First-principles data

Formula; Case; Functional; Remark; Result
amorphous 3:1:1 indium-gallium-zinc oxide; "In atom (bonded to 5 O; to 6 O without the defect; 3.09 Å from the defect) at interstitial H (charge +1; as a hydroxyl; nearest metals Ga at 2.4 Å, Zn at 2.7 Å, Zn at 2.8 Å, Zn at 2.9 Å and Ga at 3.0 Å)"; HSE06 on r2SCAN geometries; "such values missed their lab check, which had only other elements; a learned potential made the glass"; nuclear quadrupole interaction constant C_Q(¹¹⁵In) -439 MHz
N on O's site in amorphous In2O3; at an O site originally bonded to In at 2.12 Å, In at 2.15 Å, In at 2.17 Å, In at 2.47 Å; HSE06 (relaxed in HSE06); "a learned potential made the glass; not checked against measurements, and a related check on crystals missed; the RPA puts such levels lower in energy; one site in one model; includes a lasting rearrangement of the glass"; (−1/+1) level's depth below the conduction band minimum 0.15 eV